formula	system	method	distance between the central Ge and the leaving F [angstrom]	imaginary-mode frequency ν$_i$ (magnitude) [cm^-1]	bond-forming Ge–F distance [angstrom]	angle of the bond being formed to the leaving-group bond [degrees]
first transition state in the aqueous cleavage of the Ge-F bond of Ge(OH)3-F by HF2⁻	3 further explicit waters, etchant at 1 mol/L, associative path; at this point: Ge-F forms and H transfer	B3LYP-D4/C-PCM	1.778	45	2.614	171